[r2SCAN + Landauer transport] Mo at the Σ3(111)[1-10] coherent twin boundary in fcc Cu, solute in place of Cu, solute density per area 1.51 nm⁻² (remark: this method missed its lab check on pure metals' clean boundaries; the solute hardly binds there; the solute's site lies off the boundary plane; may not be converged): solute contribution to the specific grain boundary resistance = 0.486 fΩ m², area-specific resistance = 0.511 fΩ m², average reflection probability R = 36.3 %, areal Landauer conductance = 0.7097 ×10¹⁵ S/m²
[PBEsol + Landauer transport] S-on-Al substitutional defect at a CsCl-type NiAl Σ5 (210)[001] symmetric tilt CSL boundary, solute coverage 1.36 atoms/nm² (remark: the same calculation in r2SCAN missed its lab check on pure metals' clean boundaries; may not be converged): solute contribution to the specific grain boundary resistance = -0.002 fΩ m², area-specific resistance = 0.781 fΩ m², average reflection probability R = 44.4 %, areal Landauer conductance = 0.5684 ×10¹⁵ S/m²
[r2SCAN + Landauer transport] H at the Σ9 (114)[1-10] symmetric tilt grain boundary in bcc Mo, interstitial, 4.75 solute atoms per nm² (remark: this method missed its lab check on pure metals' clean boundaries): solute contribution to the specific grain boundary resistance = -0.105 fΩ m², area-specific resistance = 0.786 fΩ m², average reflection probability R = 49.1 %, areal Landauer conductance = 0.6250 ×10¹⁵ S/m²
[LAK + Landauer transport] W-decorated (11-21)[1-100] symmetric tilt grain boundary in hcp Ru, solute in place of Ru, solute density per area 1.19 nm⁻² (remark: the same calculation in r2SCAN missed its lab check on pure metals' clean boundaries; may not be converged): solute contribution to the specific grain boundary resistance = 0.042 fΩ m², area-specific resistance = 0.440 fΩ m², average reflection probability R = 40.8 %, areal Landauer conductance = 0.9285 ×10¹⁵ S/m²
[r2SCAN + Landauer transport] P at the Σ3 (111)[1-10] symmetric tilt grain boundary in bcc W, interstitial, 1.44 solute atoms per nm² (remark: this method missed its lab check on pure metals' clean boundaries; the functionals differ widely on the added resistance; may not be converged): solute contribution to the specific grain boundary resistance = -0.040 fΩ m², area-specific resistance = 1.43 fΩ m², average reflection probability R = 54.7 %, areal Landauer conductance = 0.3828 ×10¹⁵ S/m²
[LAK + Landauer transport] silver on the Al sublattice at the Σ5 (210)[001] symmetric tilt grain boundary in L1₂-ordered Al3Sc, solute coverage 0.89 atoms/nm² (remark: the same calculation in r2SCAN missed its lab check on pure metals' clean boundaries; may not be converged): solute contribution to the specific grain boundary resistance = 0.33 fΩ m², area-specific resistance = 1.90 fΩ m², average reflection probability R = 52.1 %, areal Landauer conductance = 0.2751 ×10¹⁵ S/m²
[LAK + Landauer transport] Cl substituting for Al at the (211) twin boundary in θ-CuAl2, solute coverage 1.36 atoms/nm² (remark: the same calculation in r2SCAN missed its lab check on pure metals' clean boundaries; may include another fault beside the boundary; may not be converged): solute contribution to the specific grain boundary resistance = 0.076 fΩ m², area-specific resistance = 1.02 fΩ m², average reflection probability R = 48.8 %, areal Landauer conductance = 0.4770 ×10¹⁵ S/m²
[LAK + Landauer transport] fcc Rh Σ11 (113)[1-10] symmetric tilt GB with O at the boundary, interstitial site, solute coverage 2.78 atoms/nm² (remark: the same calculation in r2SCAN missed its lab check on pure metals' clean boundaries): solute contribution to the specific grain boundary resistance = 0.105 fΩ m², area-specific resistance = 0.291 fΩ m², average reflection probability R = 40.9 %, areal Landauer conductance = 1.407 ×10¹⁵ S/m²
[LAK + Landauer transport] interstitial O at the Σ7 (321)[-111] symmetric tilt grain boundary in CsCl-type RuAl, solute coverage 3.0 atoms/nm² (remark: the same calculation in r2SCAN missed its lab check on pure metals' clean boundaries; may not be converged): solute contribution to the specific grain boundary resistance = 0.030 fΩ m², area-specific resistance = 1.21 fΩ m², average reflection probability R = 62.3 %, areal Landauer conductance = 0.5146 ×10¹⁵ S/m²
[PBEsol with spin–orbit coupling + Landauer transport] fcc Ir Σ11 (113)[1-10] symmetric tilt GB with S at the boundary, solute in place of Ir, solute density per area 8.16 nm⁻² (remark: the same calculation in r2SCAN missed its lab check on pure metals' clean boundaries; may not be converged): solute contribution to the specific grain boundary resistance = 0.463 fΩ m², area-specific resistance = 0.791 fΩ m², average reflection probability R = 60.6 %, areal Landauer conductance = 0.7654 ×10¹⁵ S/m²
[PBEsol + Landauer transport] Cl-for-Si substitution at the (111) twin boundary of MnP-structure NiSi, solute coverage 0.88 atoms/nm² (remark: the same calculation in r2SCAN missed its lab check on pure metals' clean boundaries; may not be converged): solute contribution to the specific grain boundary resistance = 0.16 fΩ m², area-specific resistance = 1.63 fΩ m², average reflection probability R = 50.4 %, areal Landauer conductance = 0.3082 ×10¹⁵ S/m²
[r2SCAN + Landauer transport] Mo substituting for Si at the (011) twin boundary in C54 TiSi2, areal solute density 3.53 atoms/nm², lattice parameters ordered a < b < c (remark: this method missed its lab check on pure metals' clean boundaries; may not be converged): solute contribution to the specific grain boundary resistance = 0.85 fΩ m², area-specific resistance = 1.68 fΩ m², average reflection probability R = 50.6 %, areal Landauer conductance = 0.3019 ×10¹⁵ S/m²
[r2SCAN + Landauer transport] titanium impurity at the Σ5 (310)[001] symmetric tilt boundary in fcc aluminum, solute in place of Al, solute density per area 3.96 nm⁻² (remark: this method missed its lab check on pure metals' clean boundaries; the solute hardly binds there; the solute's site lies off the boundary plane; the solute changed the boundary's structure; may not be converged): solute contribution to the specific grain boundary resistance = 0.486 fΩ m², area-specific resistance = 0.831 fΩ m², average reflection probability R = 54.4 %, areal Landauer conductance = 0.6550 ×10¹⁵ S/m²
[r2SCAN + Landauer transport] fluorite CoSi2 Σ11 (113)[1-10] STGB containing C substituted for Si, solute coverage 1.07 atoms/nm² (remark: this method missed its lab check on pure metals' clean boundaries): solute contribution to the specific grain boundary resistance = 0.080 fΩ m², area-specific resistance = 2.04 fΩ m², average reflection probability R = 62.1 %, areal Landauer conductance = 0.3037 ×10¹⁵ S/m²
[LAK + Landauer transport] Ta-on-Mo substitutional defect at a C11b MoSi2 (112)/[1-10] symmetric tilt boundary, solute coverage 2.44 atoms/nm² (remark: the same calculation in r2SCAN missed its lab check on pure metals' clean boundaries; may not be converged; sensitive to the cell, as the crystal has few channels): solute contribution to the specific grain boundary resistance = 22.6 fΩ m², area-specific resistance = 39.0 fΩ m², average reflection probability R = 81.9 %, areal Landauer conductance = 0.02102 ×10¹⁵ S/m²